Formula	Symmetry	System	Theory	Remark	Result
NbVNaKO6	Pmmm, orthorhombic	-	SevenNet-l3i5 (machine-learned potential)	without LO-TO splitting	highest phonon wavenumber at q = 0 (without LO–TO splitting) 821 1/cm
hcp Ti	-	-	r²SCAN	-	DOS within ~0.2 eV of EF 0.898 states/eV per atom; average Fermi velocity 3.168 10⁵ m/s
Cs2Ni4O7	P-31m	-	r²SCAN	-	net spin moment 0.0 μB per atom
GaIn4P3Sb2	R3m, rhombohedral	-	GGA-PBEsol	-	unit-cell edge length a 4.271 Å; c lattice constant 52.87 Å; mass density 5.162 g/cm^3; average nearest-neighbour interatomic distance 2.576 Å; shortest Sb–neighbor distance in the first coordination shell 2.644 Å; first-shell Sb bond distance (max.) 2.811 Å
LiCsO	Cmcm, orthorhombic	-	GGA-PBE	-	cell volume per atom 28 Å3/atom
1T-HfS2	-	(0001) in-plane biaxial strain of +1%	DFT-LDA	-	strain energy Es 2.093 meV atom⁻¹; average in-plane stress (tensile positive) 1.721 GPa
Li4Au2SnPb	R3m	-	PET-OMAD-S (machine-learned potential)	without LO-TO splitting	highest phonon wavenumber at q = 0 (without LO–TO splitting) 337 1/cm
ZnMnF4	I4_1/a, tetragonal	-	GGA-PBE	not the ground state	me* 0.46 m₀